First-principles data

| Formula | Space group | System | Functional | Remark | Result |
|---|---|---|---|---|---|
| RhAsS | P213 | (110) surface, 8.1 Å film | HSE06 | - | electron affinity 4.25 eV |
| Co$_2$Pd$_2$Ni$_5$ | - | (100) surface slab, about 10 Å thick, orientation given in the ordered crystal's axes, with manganese in place of the outermost cobalt | HSE06 | - | magnetic moment 1.28 μB/atom |
| LaCO | C2/m, #12 | B substitutional on C ($\mathrm{B_{C}}$), 1 out of 8 | LDA | doubtful: it includes the strain energy of another functional's geometry | substitution energy 2.28 eV |
| BiIn$_3$Sb$_2$Te$_9$ | Cm, #8 | free-standing 2D crystal, 1L | BEEF-vdW | doubtful | electron affinity 5.03 eV |
| PdSnSe3 | P21/m | - | r²SCAN+D3(BJ) | - | lattice constant a 6.566 Å; lattice constant b 3.823 Å; lattice constant c 9.142 Å; density 6.687 g/cm³; mean distance to the nearest neighbour 2.579 Å; β of the conventional cell 90.03 ° |
| ordered Cd$_{0.5}$Hg$_{0.5}$Se$_{0.25}$Te$_{0.75}$ | Pm, #6 | Ag substitutional on Cd ($\mathrm{Ag_{Cd}}$) (next to 1 Se and 3 Te), 1 out of 8 | WC | - | calculated gap between filled and empty levels 0.000 eV |
| zircon gadolinium vanadate | - | Br substitutional on O ($\mathrm{Br_{O}}$), 1 out of 24 | r2SCAN | - | substitution energy 4.30 eV |
| CsMg2Zn2As3 | P-4m2 | - | HISS | - | calculated widest gap near the Fermi level 1.811 eV; calculated gap between filled and empty levels 1.811 eV |
| K$_2$NaGaI$_4$ | P2/m, #10 | neutral I vacancy defect ($\mathrm{Vac_{I}}$) (next to 2 Ga, 3 K and 1 Na), 32-atom supercell, referenced to the pure elements | r2SCAN | - | formation energy 3.31 eV |
| TaIrAl$_2$ | P4/mmm, #123 | Pb substitutional on Al ($\mathrm{Pb_{Al}}$), 1 out of 16 | r2SCAN | - | density of states within about 0.4 eV of the Fermi level 0.269 states/eV per atom |
| ordered Zr$_{0.2}$Ti$_{0.8}$ | C2/m, #12 | - | LDA | - | density of states within about 0.4 eV of the Fermi level 1.617 states/eV per atom |
| Hf$_4$PtGa$_3$ | Pmm2, #25 | - | PBEsol | - | density of states within about 0.4 eV of the Fermi level 0.588 states/eV per atom |
| ScTiCu$_4$Al$_2$ | I4$_1$/amd, #141 | (110) surface plane, 8.6 Å thick layer | PBEsol | - | density of states within about 0.2 eV of the Fermi level 0.572 states/eV per atom |
| MgZn4SeS4 | Cm | - | PBEsol+D3(BJ) | - | hole mass (harmonic mean over directions) 0.417 m_e |
| Mg5In | Cmmm | neutral Mg-on-In antisite, 36-atom cell, In-rich | MACE-MPA-0 (machine-learned potential) | - | formation energy 0.43 eV |
| ordered Sb$_2$S$_{0.5}$Te$_{2.5}$ | - | free-standing 2D crystal | BLYP | doubtful | ionization potential 4.59 eV |